DFT results

Holes in Ca₂Ba₂As₂O [I4/mmm, no. 139] was studied in HSE06+SOC, where its maximum S²σ/τ at 900 K for abs(S) ≥ 100 μV/K equals 20 ×10¹⁰ W/(m K² s).

Within r2SCAN+rVV10, RhInF₆ [C2/m, no. 12] (at 300 K) is found to have a lattice thermal conductivity (kL) of 2.6 W m-1 K-1, a lattice contribution to thermal conductivity in the isotopically pure limit of 2.6 W m-1 K-1, a lattice thermal conductivity at a crystallite size of 100 nm of 2.4 W m-1 K-1, a phononic thermal diffusivity of 0.99 mm²/s, a heat capacity at constant volume (Cv) of 2.63 MJ/(m³ K) and an anharmonic phonon line width in % of frequency (heat-capacity-weighted average) of 6.1.